{"compound": "CoGe2(111)/BeTe(100) junction, lattice match 2", "method": "r2SCAN+rVV10", "shortest nearest-neighbour distance across the interface [Å]": 2.16, "interface dipole [eV]": -0.532}
{"compound": "In(110)/HfS3(001) junction", "method": "r2SCAN+rVV10", "shortest nearest-neighbour distance across the interface [Å]": 2.63, "interface dipole [eV]": -0.915}
{"compound": "P3221 SiO2(01-11) on P3121 AlAsO4(01-12)", "method": "r2SCAN+rVV10", "shortest nearest-neighbour distance across the interface [Å]": 1.59}
{"compound": "I4/mmm In(110) on Pnma Bi2S3(100)", "method": "r2SCAN+rVV10", "shortest nearest-neighbour distance across the interface [Å]": 2.65, "interface dipole [eV]": -0.0797}
{"compound": "TiAl3(001)/NaCl(100) junction", "method": "r2SCAN+rVV10", "shortest nearest-neighbour distance across the interface [Å]": 2.67, "interface dipole [eV]": 2.24}
{"compound": "PtSi(100)/4H SiC(0001)A junction", "method": "r2SCAN+rVV10", "shortest nearest-neighbour distance across the interface [Å]": 1.86, "interface dipole [eV]": 1.26}
{"compound": "I4/mmm WSi2(110) on F-43m SiGe(110)", "method": "r2SCAN+rVV10", "shortest nearest-neighbour distance across the interface [Å]": 2.41, "interface dipole [eV]": -0.681}
{"compound": "Au(111)/AlSb(111)B junction", "method": "r2SCAN+rVV10", "shortest nearest-neighbour distance across the interface [Å]": 2.47, "interface dipole [eV]": -0.0276}
{"compound": "bcc W(110)/TmOI(001) junction", "method": "r2SCAN+rVV10", "shortest nearest-neighbour distance across the interface [Å]": 2.95, "interface dipole [eV]": 1.56}
{"compound": "TiAl3(001)/CdO(100) junction", "method": "r2SCAN+rVV10", "shortest nearest-neighbour distance across the interface [Å]": 1.76, "interface dipole [eV]": 0.973}
{"compound": "Al(111)/Rh2O3(001) junction", "method": "r2SCAN+rVV10", "shortest nearest-neighbour distance across the interface [Å]": 1.77, "interface dipole [eV]": -1.79}
{"compound": "Fm-3m Al(100) on P4/nmm LaOCl(001), fit 2", "method": "r2SCAN+rVV10", "shortest nearest-neighbour distance across the interface [Å]": 3.27, "interface dipole [eV]": 0.177}